Calculations on a S_Ge-C_Ge pair in germanium (Ge) (at the experimental lattice parameters, charge state +1, C_3v symmetry) with GGA-PBEsol yield a ⟨d(C–Ge)⟩ (defect C, 3 neighbors, 64-site cell, 1 k-point) of 1.961 angstrom and a ⟨d(S–Ge)⟩ (defect S, 3 neighbors, 64-site cell, 1 k-point) of 2.407 angstrom.